Computed values

formula & space group & method & result & experiment \\
\hline
HfRhGa & P-62m & r²SCAN & formation enthalpy -0.87 eV per atom & - \\
chalcopyrite zinc tin phosphide & - & r²SCAN & atomic volume 22.6 Å³ per atom & - \\
AlNi$_6$Nb & P6$_3$/mmc & r²SCAN & mass per unit volume 8.51 g/cm3; energy relative to the most stable decomposition products 61 meV/atom; energy of cohesion 5.05 eV per atom; density of states at the Fermi energy 0.16 per eV per atom & - \\
titania-II & - & r²SCAN & formation enthalpy -3.32 eV per atom & TiO2 (rutile, P42/mnm): formation enthalpy -944 kJ/mol (298.15 K) \\